{"compound": "monoclinic HfO2", "space_group": "P21/c", "system": "C on O's site next to interstitial F, charge 0, spin 1/2, on the O site with 3 Hf at a mean 2.08 Å, about C1 symmetry, nucleus: O with 4 Hf at 2.10 to 2.26 Å, 2.72 Å from the atom with the most spin", "method": "r2SCAN on HSE06 geometries", "remark": "a lower, rearranged state exists", "electric quadrupole interaction constant eQV_zz/h of O-17 [MHz]": -1.10, "net spin within the atom's Voronoi cell [electrons]": 0.026}
{"compound": "alpha-quartz silica", "system": "Hᵢ–C_Si, charge 0, spin 1/2, about C1 symmetry, nucleus: O with 1 C at 1.33 Å and 1 Si at 1.60 Å, 1.33 Å from the atom with the most spin", "method": "r2SCAN on HSE06 geometries", "remark": "this charge is never the stable one", "electric quadrupole interaction constant eQV_zz/h of O-17 [MHz]": -10.2, "net spin within the atom's Voronoi cell [electrons]": 0.087}
{"compound": "alpha-alumina", "space_group": "#167", "system": "Hᵢ–V_Al, charge 0, spin 1, about C1 symmetry, nucleus: O with 4 Al at 1.87 to 2.01 Å, 2.5 Å from the atom with the most spin", "method": "PBEsol on HSE06 geometries", "remark": "the ground state is unsure; the sign means little, as η is near 1", "electric quadrupole interaction constant eQV_zz/h of O-17 [MHz]": -0.93}